| compound | space group | case | functional | remark | result |
|---|---|---|---|---|---|
| niobium nitride NbN | Fm-3m, cubic | under uniaxial tension along [221], all other stress components relaxed | GGA-PBEsol | the same calculation in r2SCAN missed its lab check; in r2SCAN the structure is unstable, or nearly so, even before it's strained; the functionals may not fail in the same way; earlier instabilities weren't tested | theoretical tensile strength, taken at the first true-stress peak 56.6 GPa |
| Ru | P63/mmc, hexagonal | ordered alloy with As substituting for 1 of 16 Ru atoms, Ru15As (P-6m2), uncharged cell, stretched in the [0001] direction with all other strains free to relax | r²SCAN | not checked against measurements; run without spin, though a magnetic state lies lower at the highest stress; earlier instabilities weren't tested; the pure host has one before its peak | theoretical tensile strength, taken at the first true-stress peak 33.8 GPa; ε_eng at peak tensile stress 11.1 %; change in ideal tensile strength relative to the pure host -25.6 % |